Calculated properties

PBEsol gives La3ScN2O3 (Cm) (remark: doubtful) a directional harmonic mean hole mass ⟨1/mh*⟩⁻¹ of 2.836 m0.
r2SCAN+D3(BJ) predicts that a two-dimensional crystal of In3Ga3Se4Te2 (Cm) (thickness 1 layer) has a directional harmonic mean hole mass ⟨1/mh*⟩⁻¹ of 0.287 m0.
r2SCAN gives Cu2HPS4 (P1) a directional harmonic mean hole mass ⟨1/mh*⟩⁻¹ of 1.186 m0, a Hill shear modulus of 29.58 GPa, a Young's modulus (Voigt–Reuss–Hill average) of 74.15 GPa, a Poisson's ratio from the Hill-averaged bulk and shear moduli of 0.253, an aggregate compressional wave velocity VP of 5.020 km/s and a S-wave velocity of the polycrystalline material of 2.885 km/s.
HSE06 predicts that Mg2GaPN4 (Pmn21) (remark: doubtful) has a directional harmonic mean hole mass ⟨1/mh*⟩⁻¹ of 1.506 m0.
r2SCAN gives RbMgCrBr6 (P312) a directional harmonic mean hole mass ⟨1/mh*⟩⁻¹ of 3.512 m0 and a largest local spin magnetic moment μ_spin of 2.967 Bohr magnetons.
TM predicts that Li2SnS2Se (Cmc21) has a directional harmonic mean hole mass ⟨1/mh*⟩⁻¹ of 0.709 m0.
r2SCAN predicts that Cu4Al3GaO8 (C2/m) (remark: doubtful) has a directional harmonic mean hole mass ⟨1/mh*⟩⁻¹ of 4.560 m0.
r2SCAN+rVV10 predicts that CaYAsS (R3m) has a directional harmonic mean hole mass ⟨1/mh*⟩⁻¹ of 0.397 m0.
LDA predicts that ScInAlN3 (C2/c) (remark: doubtful) has a directional harmonic mean hole mass ⟨1/mh*⟩⁻¹ of 0.595 m0.
r2SCAN-L predicts that H2MgHgO2F2 (Pm) has a directional harmonic mean hole mass ⟨1/mh*⟩⁻¹ of 2.214 m0.
rVV10 gives ordered AtBr0.5Cl2.5 (Cm) a directional harmonic mean hole mass ⟨1/mh*⟩⁻¹ of 1.158 m0, a Hill shear modulus of 4.75 GPa, a Young's modulus (Voigt–Reuss–Hill average) of 12.85 GPa, an ω_max(Γ) of the simulation cell of 284.2 1/cm, an enthalpy of mixing ΔH_mix from the Cmc21 end members AtCl3 and AtBr3 of 7.264 meV per atom and a Poisson's ratio from the Hill-averaged bulk and shear moduli of 0.354.
HSE06+D3 gives a two-dimensional crystal of ScSe2 (P-1) (thickness 1 layer) (remark: doubtful) a directional harmonic mean hole mass ⟨1/mh*⟩⁻¹ of 0.861 m0.
WC predicts that B6Sb (R-3m) has a directional harmonic mean hole mass ⟨1/mh*⟩⁻¹ of 0.521 m0.
r2SCAN+D3(BJ) gives a two-dimensional crystal of InGaSSe (Cm) (3L) a directional harmonic mean hole mass ⟨1/mh*⟩⁻¹ of 1.544 m0.
PBEsol gives LaSbO4 (I41/a) a directional harmonic mean hole mass ⟨1/mh*⟩⁻¹ of 3.704 m0.
LDA predicts that YTaIr2Sb2 (Pmn21) has a directional harmonic mean hole mass ⟨1/mh*⟩⁻¹ of 0.721 m0.